Simulation summary

When LuInO3 [Ibca] is calculated with the study of doping limits (r2SCAN, against HSE06's band edges), the p-type Fermi level limit above Ev is 0.69 eV.
When ZnWO₄ [P2/c] is calculated with the study of doping limits (r2SCAN, against HSE06's band edges), the p-type Fermi level limit above Ev is 1.57 eV and the n-type Fermi-level limit below EC is 0.01 eV.
When NaCN₂H [Pbcm] is calculated with the study of doping limits (r2SCAN, against HSE06's band edges), the p-type Fermi level limit above Ev is 1.66 eV.
We ran the study of doping limits (r2SCAN, against HSE06's band edges) on AgIn₅S₈ [Pmma] and found that its p-type Fermi level limit above Ev is 0.60 eV and its n-type Fermi-level limit below EC is -0.35 eV.
When C₅H₃NI₂ [Fmm2] is calculated with the study of doping limits (r2SCAN+rVV10, against HSE06's band edges), the p-type Fermi level limit above Ev is 1.18 eV.
We ran the study of doping limits (r2SCAN+rVV10, against HSE06's band edges) on cubic ZnS and found that its p-type Fermi level limit above Ev is -0.41 eV and its n-type Fermi-level limit below EC is 0.191 eV.
We ran the study of doping limits (r2SCAN, against HSE06's band edges) on CdAlAsSe [Pmn2₁] and found that its p-type Fermi level limit above Ev is 0.52 eV and its n-type Fermi-level limit below EC is -0.14 eV.
When AgCdInS₃ [Cc] is calculated with the study of doping limits (r2SCAN, against HSE06's band edges), the p-type Fermi level limit above Ev is 0.64 eV and the n-type Fermi-level limit below EC is 0.08 eV.
We ran the study of doping limits (r2SCAN+rVV10, against HSE06's band edges) on BaTe₃ [P4̄2₁m] and found that its p-type Fermi level limit above Ev is -0.09 eV.
When SmGeO [R3̄m] is calculated with the study of doping limits (r2SCAN, against HSE06's band edges), the p-type Fermi level limit above Ev is -1.69 eV and the n-type Fermi-level limit below EC is 0.13 eV.
We ran the study of doping limits (r2SCAN, against HSE06's band edges) on CuZn₂GaTe₄ [I4̄2m] and found that its p-type Fermi level limit above Ev is 0.08 eV, its n-type Fermi-level limit below EC is 0.82 eV and its minimum of the electron and hole doping limits is 0.08 eV.
When CsSrP [Pnma] is calculated with the study of doping limits (r2SCAN, against HSE06's band edges), the p-type Fermi level limit above Ev is 0.39 eV, the n-type Fermi-level limit below EC is 0.26 eV and the minimum of the electron and hole doping limits is 0.26 eV.